HSE06 hybrid DFT gives CsBiSTe in R3m, No. 160 an atomic volume of 35 A^3/atom.

r2SCAN meta-GGA predicts that Cd$_2$Sn$_2$S$_3$Te in P4mm, No. 99 has an atomic volume of 25 A^3/atom.

r2SCAN+D3(BJ)-ATM gives SrMgAgAl$_2$ in Imm2, No. 44 an atomic volume of 23 A^3/atom.

DFT (PBEsol) predicts that Sc5GeS4 in I4/m has an atomic volume of 18 A^3/atom.